Relaxed structures from a DFT study of F on C's site at the Si core of the basal 90° Shockley partial in SiC (P63mc)

They can include metastable forms and reference structures, such as a clean host or a free molecule. Learned potentials proposed many of the starting structures, and made any amorphous part.

The defect in the dipole's cell (C447FSi448, net moment 1 μB), relaxed in r2SCAN:
896
Lattice="19.5304 -20.1947 -1.4829 17.7455 20.1947 1.5496 0 0 12.3107" pbc="T T T"
C 7.011 -2.979 -0.084
Si 5.332 -2.253 -0.102
C 19.1 -17.969 -0.027
Si 20.899 -17.345 -0.03
C 20.983 -15.451 -0.007
C 15.69 -15.42 -0.004
Si 17.464 -14.799 -0.002
Si 22.775 -14.828 -0.003
C 17.5 -12.906 0.017
C 22.814 -12.923 0.022
Si 15.738 -12.271 0.018
Si 21.042 -12.287 0.021
Si 26.389 -12.318 0.044
C 10.429 -10.414 0.029
C 15.737 -10.393 0.035
C 21.052 -10.392 0.039
C 26.399 -10.401 0.048
Si 13.963 -9.777 0.036
Si 19.273 -9.759 0.04
Si 24.619 -9.752 0.045
C 8.648 -7.95 0.008
C 29.974 -7.831 0.05
Si 10.421 -7.356 0.04
C 31.811 -5.316 0.03
Si 6.935 -4.852 -0.031
Si 28.205 -4.614 0.03
C 33.728 -2.808 0.002
C 28.226 -2.68 -0.004
Si 26.333 -2.18 -0.006
Si 31.956 -2.15 -0.009
C 13.942 -7.898 0.052
C 19.251 -7.862 0.057
C 24.616 -7.836 0.057
Si 15.697 -7.257 0.059
Si 21.023 -7.23 0.059
Si 26.401 -7.188 0.057
C 10.412 -5.507 0.062
C 15.645 -5.373 0.082
C 20.97 -5.337 0.077
C 26.391 -5.269 0.061
Si 12.139 -4.818 0.084
Si 17.393 -4.726 0.084
Si 22.741 -4.692 0.079
C 12.084 -2.933 0.13
C 17.279 -2.834 0.105
C 22.627 -2.796 0.1
Si 15.483 -2.218 0.119
Si 20.799 -2.184 0.101
C 15.256 -0.333 0.146
C 20.586 -0.3 0.123
Si 18.775 0.325 0.12
Si 10.32 -2.407 0.156
Si 13.428 0.279 0.194
C 9.897 -0.574 0.452
C 8.309 -0.558 1.101
F 26.966 -0.611 1.304
C 4.436 -2.875 1.45
Si 7.89 -2.391 1.442
C 2.929 -0.318 1.417
C 29.57 -0.169 1.384
Si 4.758 0.293 1.368
C 4.937 2.183 1.432
Si 6.777 2.767 1.438
Si 18.245 -17.331 1.516
C 23.656 -15.472 1.532
C 18.329 -15.439 1.534
Si 14.846 -14.761 1.54
Si 20.111 -14.811 1.536
Si 7.767 -7.349 1.54
C 7.779 -5.494 1.522
C 30.996 -2.755 1.546
Si 2.712 -2.213 1.454
Si 34.665 -2.184 1.534
Si 29.204 -2.053 1.526
C 34.871 -0.29 1.503
Si 36.678 0.334 1.509
Si 31.385 0.397 1.461
C 31.584 2.285 1.519
Si 33.36 2.886 1.525
C 6.82 4.675 1.494
C 12.207 9.776 1.55
Si 10.43 10.434 1.542
C 15.799 12.311 1.531
C 21.1 12.285 1.536
Si 17.584 12.933 1.529
Si 22.871 12.888 1.537
Si 12.241 12.974 1.529
C 17.643 14.826 1.509
C 22.908 14.765 1.513
Si 14.096 15.487 1.507
Si 19.434 15.453 1.503
C 19.552 17.35 1.473
Si 17.808 17.996 1.476
C 14.863 -12.882 1.557
C 20.151 -12.912 1.556
C 25.488 -12.947 1.575
Si 13.094 -12.267 1.559
Si 18.384 -12.28 1.559
Si 23.712 -12.296 1.566
C 13.089 -10.402 1.572
C 18.389 -10.391 1.576
C 23.725 -10.391 1.581
Si 11.313 -9.804 1.57
Si 16.614 -9.762 1.578
Si 21.943 -9.753 1.58
Si 27.291 -9.751 1.591
C 11.302 -7.943 1.579
C 16.589 -7.872 1.595
C 21.931 -7.848 1.595
C 27.297 -7.824 1.595
Si 13.054 -7.296 1.593
Si 18.354 -7.24 1.599
Si 23.711 -7.207 1.597
Si 29.083 -7.18 1.591
C 13.02 -5.423 1.618
C 18.297 -5.353 1.618
C 23.675 -5.304 1.609
C 29.098 -5.252 1.583
Si 9.542 -4.917 1.602
Si 14.753 -4.751 1.625
Si 20.057 -4.711 1.619
Si 30.924 -4.66 1.569
Si 25.455 -4.633 1.602
C 19.939 -2.818 1.637
C 25.391 -2.708 1.599
Si 18.13 -2.2 1.643
Si 23.532 -2.139 1.614
C 23.347 -0.25 1.635
Si 21.473 0.35 1.637
C 10.51 2.085 1.647
C 15.94 2.203 1.644
C 21.254 2.236 1.634
Si 12.304 2.769 1.644
Si 17.702 2.839 1.632
Si 22.98 2.9 1.638
Si 28.189 3.021 1.552
C 12.237 4.671 1.602
C 17.615 4.728 1.607
C 22.92 4.777 1.615
C 28.179 4.867 1.56
Si 8.626 5.285 1.56
Si 14.021 5.331 1.6
Si 19.379 5.368 1.604
Si 24.666 5.431 1.601
Si 29.952 5.455 1.555
C 8.636 7.217 1.553
C 13.992 7.239 1.577
C 19.339 7.261 1.582
C 24.645 7.301 1.583
C 29.954 7.322 1.568
Si 12.204 7.863 1.568
Si 17.558 7.881 1.577
Si 22.869 7.897 1.582
Si 28.18 7.923 1.57
C 17.55 9.773 1.557
C 22.857 9.768 1.565
Si 15.776 10.408 1.551
Si 21.089 10.399 1.557
Si 26.397 10.382 1.569
C 9.557 -3.087 1.666
C 14.652 -2.858 1.655
Si 12.868 -2.26 1.678
C 17.925 -0.315 1.657
Si 16.109 0.31 1.675
C 26.451 2.321 1.66
C 12.578 -0.377 1.76
Si 10.705 0.185 1.89
Si 26.819 0.647 2.338
Si 7.491 0.207 2.748
C 5.618 -0.36 2.878
Si 20.9 -17.345 3.048
Si 6.934 -4.852 3.046
C 7.011 -2.979 2.994
Si 5.332 -2.253 2.976
C 32.232 -0.257 3.007
Si 2.07 0.322 2.964
Si 34.033 0.352 3.039
Si 28.964 0.614 2.981
C 7.684 2.104 2.968
C 2.239 2.213 2.987
Si 4.054 2.826 2.979
Si 5.93 5.331 3.034
C 14.974 14.843 3.049
C 20.288 14.809 3.047
Si 22.07 15.423 3.043
Si 16.777 15.467 3.044
C 16.892 17.365 3.02
C 19.102 -17.968 3.052
C 20.983 -15.451 3.071
C 15.696 -15.418 3.076
Si 17.467 -14.797 3.078
Si 22.776 -14.827 3.075
C 17.502 -12.904 3.095
C 22.814 -12.922 3.1
Si 15.74 -12.269 3.099
Si 21.042 -12.285 3.099
Si 26.388 -12.316 3.121
C 10.429 -10.413 3.107
C 15.738 -10.391 3.114
C 21.053 -10.39 3.115
C 26.399 -10.399 3.126
Si 13.964 -9.776 3.115
Si 19.274 -9.757 3.118
Si 24.62 -9.748 3.122
C 8.648 -7.95 3.085
C 13.942 -7.898 3.131
C 19.253 -7.86 3.135
C 24.617 -7.83 3.134
C 29.975 -7.831 3.13
Si 10.42 -7.355 3.118
Si 15.697 -7.256 3.137
Si 21.026 -7.226 3.137
Si 26.4 -7.175 3.133
C 10.412 -5.507 3.14
C 31.814 -5.317 3.109
C 26.384 -5.247 3.142
Si 28.184 -4.577 3.118
C 33.735 -2.81 3.08
C 28.178 -2.603 3.099
Si 31.968 -2.147 3.07
C 34.206 2.243 3.063
C 29.065 2.459 3.088
Si 9.544 2.691 3.138
Si 30.806 2.982 3.074
C 9.528 4.625 3.117
C 14.935 4.71 3.145
C 20.276 4.74 3.146
C 25.552 4.829 3.141
C 30.831 4.845 3.09
Si 11.32 5.295 3.131
Si 16.709 5.355 3.14
Si 22.029 5.391 3.147
Si 27.306 5.471 3.107
C 11.311 7.219 3.109
C 16.671 7.253 3.119
C 21.994 7.274 3.125
C 27.296 7.329 3.109
Si 9.53 7.863 3.093
Si 14.884 7.873 3.113
Si 20.218 7.887 3.119
Si 25.521 7.915 3.118
C 9.537 9.785 3.081
C 14.882 9.773 3.093
C 20.207 9.771 3.099
C 25.511 9.775 3.11
Si 13.105 10.416 3.086
Si 18.437 10.406 3.092
Si 23.738 10.388 3.101
C 13.126 12.328 3.07
C 18.457 12.301 3.071
C 23.739 12.261 3.081
Si 14.919 12.946 3.067
Si 20.234 12.92 3.07
C 15.646 -5.373 3.159
C 20.976 -5.333 3.152
Si 12.139 -4.818 3.161
Si 17.394 -4.726 3.161
Si 22.748 -4.683 3.15
C 12.084 -2.933 3.207
C 17.279 -2.834 3.18
C 22.646 -2.781 3.16
Si 10.32 -2.407 3.233
Si 15.483 -2.218 3.195
Si 20.811 -2.182 3.169
Si 26.232 -2.078 3.204
C 15.256 -0.333 3.221
C 20.614 -0.297 3.177
Si 18.788 0.326 3.183
C 13.246 2.171 3.195
C 18.609 2.217 3.173
C 23.867 2.27 3.183
Si 15.02 2.818 3.178
Si 20.359 2.853 3.169
Si 25.566 2.975 3.195
Si 13.428 0.279 3.271
Si 24.061 0.38 3.26
C 9.897 -0.574 3.529
C 25.816 -0.232 3.52
C 8.309 -0.558 4.178
Si 4.757 0.293 4.446
C 4.436 -2.874 4.527
Si 7.89 -2.391 4.52
Si 2.711 -2.213 4.532
C 2.928 -0.317 4.495
C 29.678 -0.19 4.487
C 4.937 2.183 4.509
Si 6.777 2.767 4.516
C 18.002 19.893 4.53
Si 18.248 -17.331 4.597
C 23.656 -15.472 4.61
C 18.33 -15.439 4.613
Si 14.836 -14.772 4.618
Si 20.111 -14.811 4.614
C 14.858 -12.889 4.634
C 20.152 -12.912 4.634
Si 13.093 -12.267 4.638
Si 18.384 -12.28 4.637
Si 23.712 -12.296 4.643
Si 11.313 -9.805 4.649
Si 7.767 -7.349 4.618
C 7.78 -5.493 4.6
Si 30.927 -4.662 4.646
C 31.005 -2.76 4.621
Si 34.669 -2.184 4.613
Si 29.219 -2.051 4.603
C 34.877 -0.289 4.584
Si 36.681 0.335 4.589
Si 31.449 0.393 4.558
C 31.604 2.285 4.606
Si 33.373 2.889 4.61
Si 28.185 3.041 4.638
C 6.819 4.675 4.571
C 28.183 4.884 4.64
Si 8.626 5.286 4.637
Si 29.955 5.463 4.633
C 8.636 7.217 4.631
C 29.956 7.329 4.647
Si 12.204 7.863 4.646
C 12.207 9.776 4.627
C 17.55 9.773 4.635
C 22.857 9.769 4.642
Si 10.431 10.435 4.62
Si 15.776 10.408 4.628
Si 21.089 10.399 4.635
Si 26.397 10.382 4.647
C 15.8 12.311 4.609
C 21.1 12.285 4.613
Si 17.584 12.933 4.607
Si 22.871 12.889 4.615
Si 12.242 12.973 4.607
C 17.643 14.826 4.586
C 22.908 14.765 4.591
Si 14.099 15.486 4.586
Si 19.434 15.453 4.581
C 19.552 17.351 4.55
Si 17.808 17.997 4.554
C 25.488 -12.947 4.653
C 13.089 -10.402 4.651
C 18.389 -10.392 4.653
C 23.725 -10.39 4.657
Si 16.615 -9.761 4.657
Si 21.942 -9.754 4.658
Si 27.291 -9.749 4.667
C 11.302 -7.943 4.657
C 16.59 -7.872 4.673
C 21.928 -7.85 4.673
C 27.296 -7.819 4.67
Si 13.054 -7.296 4.672
Si 18.354 -7.24 4.677
Si 23.707 -7.209 4.675
Si 29.081 -7.174 4.665
C 13.02 -5.423 4.696
C 18.298 -5.352 4.694
C 23.665 -5.31 4.689
C 29.095 -5.239 4.656
Si 9.542 -4.917 4.68
Si 14.753 -4.751 4.703
Si 20.058 -4.71 4.694
Si 25.445 -4.649 4.697
C 9.557 -3.087 4.744
C 14.652 -2.858 4.732
C 19.943 -2.816 4.707
C 25.35 -2.755 4.731
Si 18.132 -2.199 4.716
Si 23.489 -2.155 4.722
C 17.93 -0.314 4.725
Si 16.111 0.31 4.747
Si 21.419 0.34 4.74
C 10.51 2.085 4.724
C 15.939 2.203 4.72
C 21.248 2.232 4.713
C 26.449 2.387 4.73
Si 12.304 2.769 4.721
Si 17.701 2.838 4.708
Si 22.984 2.881 4.718
C 12.237 4.672 4.679
C 17.614 4.727 4.683
C 22.92 4.765 4.687
Si 14.02 5.331 4.677
Si 19.378 5.367 4.68
Si 24.663 5.431 4.681
C 13.992 7.239 4.654
C 19.339 7.26 4.659
C 24.644 7.301 4.659
Si 17.558 7.881 4.654
Si 22.869 7.898 4.659
Si 28.18 7.925 4.65
Si 12.868 -2.26 4.755
C 12.578 -0.377 4.837
C 23.211 -0.276 4.772
Si 10.705 0.185 4.968
Si 26.632 0.54 5.055
Si 7.491 0.207 5.826
C 5.618 -0.36 5.956
Si 2.07 0.322 6.043
Si 28.844 0.553 5.954
C 7.685 2.104 6.045
C 19.102 -17.969 6.133
Si 20.9 -17.345 6.128
C 20.983 -15.451 6.149
Si 6.934 -4.852 6.124
C 7.011 -2.979 6.072
Si 5.332 -2.253 6.054
C 32.254 -0.263 6.102
Si 34.043 0.351 6.127
C 2.239 2.213 6.065
C 34.211 2.242 6.146
Si 4.054 2.826 6.057
Si 30.775 2.95 6.149
Si 5.929 5.331 6.112
C 13.127 12.328 6.148
C 18.457 12.301 6.149
Si 14.92 12.945 6.145
Si 20.234 12.92 6.148
C 14.976 14.841 6.127
C 20.288 14.809 6.125
Si 22.069 15.423 6.121
Si 16.778 15.466 6.122
C 16.894 17.364 6.099
C 15.689 -15.423 6.153
Si 17.462 -14.8 6.155
Si 22.776 -14.828 6.153
C 17.499 -12.906 6.172
C 22.814 -12.922 6.177
Si 15.737 -12.274 6.176
Si 21.042 -12.286 6.177
Si 26.388 -12.317 6.199
C 10.428 -10.414 6.185
C 15.736 -10.394 6.192
C 21.052 -10.391 6.193
C 26.399 -10.399 6.202
Si 13.963 -9.777 6.193
Si 19.273 -9.759 6.196
Si 24.619 -9.749 6.2
C 8.648 -7.951 6.163
C 13.942 -7.898 6.208
C 19.25 -7.863 6.213
C 24.615 -7.832 6.212
C 29.974 -7.829 6.204
Si 10.42 -7.356 6.195
Si 15.697 -7.257 6.215
Si 21.022 -7.23 6.215
Si 26.4 -7.182 6.213
C 10.412 -5.507 6.218
C 15.646 -5.373 6.237
C 20.968 -5.339 6.231
C 26.385 -5.263 6.224
C 31.814 -5.319 6.186
Si 12.139 -4.818 6.239
Si 17.394 -4.725 6.237
Si 22.737 -4.694 6.234
Si 28.18 -4.579 6.191
C 33.738 -2.812 6.158
C 28.17 -2.601 6.166
Si 31.972 -2.151 6.15
C 29.017 2.402 6.153
Si 9.544 2.691 6.215
Si 20.353 2.854 6.246
C 9.528 4.625 6.194
C 14.935 4.71 6.222
C 20.274 4.741 6.223
C 25.546 4.833 6.221
C 30.815 4.823 6.166
Si 11.32 5.295 6.208
Si 16.709 5.354 6.218
Si 22.028 5.386 6.221
Si 27.3 5.473 6.186
C 11.31 7.219 6.186
C 16.671 7.253 6.196
C 21.995 7.271 6.2
C 27.294 7.331 6.188
Si 9.53 7.863 6.171
Si 14.884 7.873 6.19
Si 20.219 7.886 6.195
Si 25.519 7.914 6.197
C 9.537 9.786 6.159
C 14.882 9.772 6.17
C 20.207 9.77 6.176
C 25.51 9.775 6.187
Si 13.105 10.416 6.164
Si 18.438 10.405 6.17
Si 23.738 10.389 6.178
C 23.739 12.261 6.159
C 12.084 -2.933 6.285
C 17.281 -2.832 6.256
C 22.617 -2.801 6.254
Si 10.321 -2.407 6.311
Si 15.484 -2.217 6.271
Si 20.791 -2.185 6.254
Si 26.219 -2.079 6.281
C 15.258 -0.332 6.296
C 20.564 -0.302 6.269
Si 13.429 0.279 6.347
Si 18.765 0.324 6.268
Si 24.034 0.368 6.336
C 13.245 2.171 6.272
C 18.602 2.217 6.251
C 23.865 2.262 6.26
Si 15.019 2.818 6.255
Si 25.569 2.971 6.265
C 25.825 -0.225 6.508
C 9.897 -0.574 6.607
C 8.309 -0.558 7.256
C 29.616 -0.196 7.518
Si 4.757 0.293 7.523
C 4.436 -2.875 7.605
Si 7.89 -2.391 7.597
Si 2.712 -2.213 7.61
C 2.928 -0.318 7.573
Si 31.405 0.387 7.619
C 4.937 2.183 7.587
Si 6.777 2.767 7.594
C 6.82 4.675 7.649
C 19.553 17.351 7.629
Si 17.809 17.997 7.632
C 18.002 19.893 7.611
Si 18.241 -17.333 7.674
C 23.656 -15.472 7.688
C 18.326 -15.441 7.69
Si 14.829 -14.777 7.694
Si 20.109 -14.813 7.692
C 14.855 -12.894 7.711
C 20.15 -12.914 7.712
C 25.488 -12.948 7.73
Si 13.09 -12.273 7.715
Si 18.382 -12.282 7.714
Si 23.712 -12.297 7.721
C 13.088 -10.406 7.728
C 18.388 -10.394 7.731
C 23.725 -10.392 7.735
Si 11.313 -9.806 7.726
Si 16.614 -9.763 7.734
Si 21.942 -9.756 7.736
Si 27.292 -9.753 7.744
C 11.302 -7.944 7.735
C 27.298 -7.828 7.747
Si 7.767 -7.349 7.696
Si 13.054 -7.296 7.749
Si 29.08 -7.177 7.741
C 7.78 -5.494 7.678
C 29.093 -5.242 7.73
Si 30.924 -4.663 7.721
C 30.997 -2.761 7.696
Si 34.668 -2.185 7.692
Si 29.204 -2.055 7.673
C 34.875 -0.29 7.672
Si 36.68 0.334 7.672
C 31.586 2.276 7.679
Si 33.36 2.883 7.685
Si 28.161 3.021 7.705
C 28.176 4.87 7.712
Si 8.626 5.285 7.715
Si 29.946 5.453 7.709
C 8.636 7.217 7.708
C 13.992 7.239 7.732
C 19.338 7.261 7.737
C 24.642 7.302 7.739
C 29.953 7.322 7.723
Si 12.204 7.863 7.723
Si 17.558 7.881 7.732
Si 22.868 7.898 7.736
Si 28.179 7.923 7.728
C 12.207 9.776 7.705
C 17.55 9.773 7.712
C 22.856 9.769 7.719
Si 10.43 10.435 7.697
Si 15.776 10.408 7.706
Si 21.088 10.399 7.712
Si 26.397 10.381 7.725
C 15.8 12.31 7.687
C 21.099 12.286 7.691
Si 17.584 12.933 7.684
Si 22.871 12.889 7.692
Si 12.243 12.973 7.684
C 17.644 14.826 7.664
C 22.908 14.765 7.668
Si 14.1 15.484 7.663
Si 19.434 15.453 7.659
C 16.588 -7.874 7.751
C 21.927 -7.853 7.751
Si 18.352 -7.242 7.754
Si 23.705 -7.214 7.754
C 13.02 -5.423 7.774
C 18.295 -5.354 7.773
C 23.662 -5.316 7.769
Si 9.542 -4.917 7.758
Si 14.753 -4.75 7.78
Si 20.053 -4.713 7.775
Si 25.443 -4.657 7.771
C 9.557 -3.087 7.821
C 14.654 -2.857 7.81
C 19.932 -2.82 7.792
C 25.341 -2.762 7.798
Si 12.869 -2.259 7.833
Si 18.125 -2.199 7.798
Si 23.477 -2.161 7.799
C 17.914 -0.314 7.81
C 23.183 -0.284 7.838
Si 16.104 0.31 7.828
Si 21.397 0.339 7.813
C 10.51 2.084 7.802
C 15.936 2.203 7.798
C 21.241 2.232 7.788
C 26.425 2.387 7.804
Si 12.304 2.769 7.799
Si 17.698 2.839 7.786
Si 22.979 2.88 7.791
C 12.237 4.671 7.757
C 17.613 4.728 7.761
C 22.917 4.765 7.763
Si 14.021 5.331 7.755
Si 19.377 5.368 7.758
Si 24.661 5.431 7.759
C 12.579 -0.377 7.914
Si 10.706 0.186 8.045
Si 26.596 0.54 8.086
Si 7.492 0.207 8.903
C 5.619 -0.36 9.033
Si 28.792 0.544 9.003
C 7.011 -2.979 9.149
Si 5.332 -2.253 9.131
Si 2.071 0.321 9.122
C 7.685 2.104 9.123
C 2.24 2.213 9.143
Si 4.055 2.825 9.135
C 19.1 -17.97 9.208
Si 20.899 -17.346 9.204
C 20.982 -15.452 9.226
C 15.683 -15.426 9.23
Si 17.459 -14.802 9.232
Si 22.775 -14.828 9.231
C 8.648 -7.951 9.241
Si 6.934 -4.852 9.202
C 33.732 -2.81 9.234
C 28.159 -2.613 9.238
Si 31.962 -2.152 9.225
C 32.207 -0.262 9.179
Si 34.018 0.35 9.205
C 34.199 2.239 9.222
C 28.999 2.389 9.22
Si 30.756 2.941 9.22
C 30.807 4.815 9.242
Si 5.93 5.331 9.189
Si 9.531 7.862 9.248
C 9.537 9.783 9.235
C 14.883 9.772 9.248
Si 13.105 10.415 9.241
Si 18.437 10.406 9.248
C 13.128 12.327 9.225
C 18.457 12.301 9.227
C 23.739 12.26 9.236
Si 14.92 12.944 9.223
Si 20.234 12.92 9.226
C 14.976 14.841 9.205
C 20.288 14.809 9.203
Si 22.07 15.423 9.198
Si 16.778 15.466 9.2
C 16.894 17.364 9.177
C 17.498 -12.908 9.25
C 22.814 -12.923 9.255
Si 15.735 -12.276 9.253
Si 21.041 -12.288 9.254
Si 26.389 -12.318 9.276
C 10.429 -10.416 9.262
C 15.736 -10.396 9.269
C 21.051 -10.393 9.271
C 26.399 -10.402 9.28
Si 13.963 -9.778 9.27
Si 19.272 -9.76 9.273
Si 24.619 -9.753 9.277
C 13.942 -7.899 9.286
C 19.249 -7.863 9.29
C 24.614 -7.838 9.289
C 29.976 -7.834 9.279
Si 10.421 -7.356 9.273
Si 15.697 -7.257 9.293
Si 21.021 -7.232 9.293
Si 26.401 -7.192 9.288
C 10.413 -5.507 9.295
C 15.645 -5.373 9.315
C 20.966 -5.34 9.309
C 26.385 -5.277 9.295
C 31.814 -5.319 9.262
Si 12.139 -4.818 9.316
Si 17.393 -4.726 9.317
Si 22.736 -4.697 9.313
Si 28.177 -4.588 9.266
C 17.278 -2.833 9.338
C 22.614 -2.802 9.335
Si 20.788 -2.185 9.333
Si 26.201 -2.086 9.338
C 20.557 -0.302 9.348
Si 18.76 0.324 9.347
C 18.6 2.218 9.328
C 23.85 2.262 9.333
Si 9.545 2.691 9.293
Si 15.019 2.818 9.334
Si 20.35 2.855 9.322
Si 25.56 2.959 9.343
C 9.528 4.625 9.272
C 14.935 4.71 9.3
C 20.273 4.742 9.3
C 25.54 4.827 9.3
Si 11.32 5.295 9.286
Si 16.709 5.354 9.296
Si 22.026 5.392 9.295
Si 27.295 5.461 9.262
C 11.311 7.218 9.264
C 16.671 7.253 9.274
C 21.994 7.275 9.276
C 27.294 7.324 9.265
Si 14.885 7.873 9.268
Si 20.218 7.888 9.273
Si 25.519 7.911 9.275
C 20.207 9.771 9.254
C 25.511 9.772 9.265
Si 23.738 10.387 9.256
C 12.085 -2.933 9.362
Si 10.321 -2.407 9.388
Si 15.482 -2.217 9.351
C 15.256 -0.332 9.379
Si 13.428 0.279 9.427
Si 24.002 0.363 9.382
C 13.245 2.171 9.351
C 25.768 -0.246 9.533
C 9.897 -0.574 9.684
C 8.309 -0.558 10.334
C 29.523 -0.189 10.609
Si 4.758 0.292 10.601
Si 18.241 -17.333 10.749
C 4.436 -2.875 10.683
Si 7.89 -2.391 10.675
Si 2.712 -2.213 10.688
Si 29.198 -2.07 10.744
C 2.93 -0.318 10.65
C 34.868 -0.291 10.743
Si 36.676 0.333 10.746
Si 31.356 0.39 10.701
C 4.937 2.183 10.665
Si 6.777 2.767 10.671
C 6.82 4.675 10.726
C 17.643 14.826 10.742
C 22.908 14.765 10.746
Si 14.098 15.485 10.74
Si 19.434 15.453 10.737
C 19.553 17.35 10.707
Si 17.809 17.996 10.71
C 18.004 19.892 10.69
C 23.656 -15.472 10.765
C 18.326 -15.441 10.766
Si 14.828 -14.778 10.772
Si 20.109 -14.813 10.768
C 14.855 -12.894 10.79
C 20.151 -12.913 10.789
C 25.488 -12.948 10.808
Si 13.09 -12.272 10.791
Si 18.383 -12.282 10.791
Si 23.712 -12.297 10.799
C 13.088 -10.405 10.805
C 18.389 -10.393 10.809
C 23.724 -10.393 10.813
Si 11.313 -9.806 10.803
Si 16.614 -9.762 10.81
Si 21.941 -9.758 10.813
Si 27.292 -9.754 10.823
C 11.302 -7.944 10.812
C 16.589 -7.873 10.828
C 21.925 -7.857 10.828
C 27.297 -7.829 10.826
Si 7.767 -7.349 10.773
Si 13.054 -7.296 10.826
Si 18.353 -7.241 10.832
Si 23.703 -7.221 10.831
Si 29.083 -7.185 10.815
C 7.78 -5.494 10.755
C 23.657 -5.328 10.847
C 29.099 -5.26 10.799
Si 9.542 -4.917 10.835
Si 25.438 -4.685 10.835
Si 30.923 -4.664 10.796
C 25.331 -2.804 10.841
C 30.995 -2.759 10.767
Si 34.664 -2.185 10.769
C 31.57 2.274 10.754
Si 33.349 2.88 10.761
Si 28.138 2.994 10.774
C 12.237 4.671 10.835
C 17.614 4.728 10.84
C 22.914 4.78 10.836
C 28.169 4.852 10.789
Si 8.627 5.285 10.793
Si 14.021 5.331 10.833
Si 19.378 5.368 10.836
Si 24.666 5.426 10.839
Si 29.939 5.443 10.785
C 8.636 7.216 10.786
C 13.992 7.239 10.81
C 19.339 7.261 10.815
C 24.645 7.298 10.819
C 29.951 7.315 10.8
Si 12.205 7.862 10.801
Si 17.558 7.881 10.81
Si 22.87 7.895 10.814
Si 28.179 7.92 10.804
C 12.208 9.775 10.782
C 17.55 9.773 10.79
C 22.857 9.767 10.797
Si 10.431 10.432 10.773
Si 15.776 10.408 10.784
Si 21.089 10.399 10.79
Si 26.397 10.38 10.802
C 15.8 12.311 10.765
C 21.1 12.285 10.769
Si 17.584 12.933 10.762
Si 22.871 12.888 10.77
Si 12.242 12.972 10.761
C 13.02 -5.423 10.851
C 18.296 -5.353 10.851
Si 14.753 -4.751 10.858
Si 20.055 -4.712 10.853
C 9.558 -3.087 10.899
C 14.652 -2.858 10.888
C 19.935 -2.819 10.874
Si 12.868 -2.259 10.911
Si 18.127 -2.199 10.878
Si 23.48 -2.156 10.874
C 17.921 -0.314 10.894
C 23.177 -0.277 10.903
Si 16.107 0.31 10.909
Si 21.401 0.34 10.887
C 10.51 2.084 10.88
C 15.938 2.203 10.878
C 21.24 2.234 10.864
C 26.413 2.344 10.871
Si 12.304 2.769 10.877
Si 17.7 2.839 10.866
Si 22.969 2.904 10.858
C 12.578 -0.377 10.993
Si 10.706 0.185 11.123
Si 26.339 0.417 11.249
Si 7.492 0.207 11.981
C 5.619 -0.36 12.111
Si 28.719 0.539 12.122
C 32.205 -0.26 12.243
Si 2.07 0.321 12.198
C 7.685 2.104 12.201
C 2.239 2.213 12.22
Si 4.054 2.825 12.212
Si 34.017 0.35 12.274
Si 24.104 0.478 12.348
C 34.199 2.24 12.295
C 28.985 2.382 12.298
Si 30.75 2.937 12.297
C 9.528 4.625 12.35
C 30.804 4.812 12.32
Si 5.93 5.331 12.267
Si 27.302 5.462 12.337
C 11.311 7.218 12.342
C 27.296 7.324 12.342
Si 9.531 7.862 12.326
Si 14.885 7.873 12.346
C 9.538 9.784 12.314
C 14.882 9.773 12.326
C 20.207 9.77 12.332
C 25.512 9.773 12.343
Si 13.105 10.415 12.319
Si 18.438 10.406 12.326
Si 23.738 10.387 12.334
C 13.126 12.328 12.303
C 18.457 12.301 12.305
C 23.74 12.26 12.314
Si 14.919 12.945 12.3
Si 20.234 12.92 12.303
C 14.974 14.843 12.282
C 20.289 14.809 12.28
Si 22.07 15.423 12.276
Si 16.776 15.467 12.277
C 16.891 17.365 12.254
C 13.246 2.171 12.429
C 18.606 2.218 12.408
C 23.835 2.333 12.405
Si 9.545 2.691 12.371
Si 15.02 2.818 12.412
Si 20.357 2.856 12.401
Si 25.575 2.946 12.404
C 14.936 4.71 12.378
C 20.276 4.742 12.38
C 25.556 4.817 12.386
Si 11.32 5.295 12.364
Si 16.709 5.355 12.374
Si 22.029 5.39 12.377
C 16.671 7.253 12.352
C 21.995 7.274 12.357
Si 20.219 7.887 12.351
Si 25.522 7.913 12.352
C 18.003 19.892 13.764
